1. tetragonal palladium silver arsenide Pd7AgAs2 (space group I4/mmm): r2SCAN D_calc 10.27 g/cm^3, signed distance to the hull of all other phases (positive above) 30 meV/atom, atomisation energy per atom 4.01 eV/atom, N(EF) 0.45 per eV per atom
2. Fe5SiB2 (space group I4/mcm): revTPSS D_calc 7.23 g/cm^3, N(EF) 0.71 per eV per atom
3. Sb8Te3 (space group R-3m): r2SCAN+D4 volume per atom 31.8 Å^3/atom
4. orthorhombic Sc3GeTe2 (space group Fddd): r2SCAN+rVV10 elastic shear modulus 47 GPa, elastic modulus 115 GPa